Simulation summary

MeSO3H adsorbed on Ru(0001), with a quarter layer of O in hcp hollows (2×2), molecular adsorbate, areal density 0.99 nm⁻² | r2SCAN+rVV10 (remark: at best metastable, as a reacted form is lower in r2SCAN+rVV10) | shortest bond from adsorbate O to surface Ru 2.17 Å | shortest hydrogen bond (O-H···O, from the adsorbate's H to the acceptor) 1.52 Å | largest change in S-O bond length on adsorption -0.059 Å | largest change in O-H bond length on adsorption 0.056 Å